{"formula": "clean monoclinic HfO₂(1̄11) surface", "case": "C atom (in C9H17N2Zr; bonded to 3 H and N; 1.7 Å above the adsorbate-free surface's top heavy atom; one of 3 alike) of the adsorbed product of the step ZrCp(NMe2)3 → Zr(C5H5)(NMe2)2* + NMe2*, coverage 0.76 per nm²", "xc": "r²SCAN ΔSCF on r²SCAN+rVV10 geometries", "remark": "not checked against measurements; the product may have lower forms", "ΔBE(C 1s) relative to C bound to 3 H and N in CpZr(NMe2)3 vapor [eV]": -0.13, "initial-state part of the C 1s shift (relative to C bonded to 3 H and N in gaseous ZrCp(NMe2)3) [eV]": 1.09, "final-state (screening) part of the C 1s shift relative to C bonded to 3 H and N in gaseous ZrCp(NMe2)3 [eV]": -1.22}
{"formula": "α-cristobalite SiO2(101) with 4.9 single silanols per nm²", "case": "C atom (in C5H14InO; bonded to 3 H and In; one of 2 alike) of reacted InMe2(OiPr) (turned into C5H14InO (with H from the slab, on O)), coverage 0.61 per nm²", "xc": "PBEsol ΔSCF on r²SCAN+rVV10 geometries", "remark": "not checked against measurements; other products may be lower", "core-level C 1s binding-energy shift (relative to C bonded to 3 H and In in gaseous InMe2(OiPr)) [eV]": -0.31}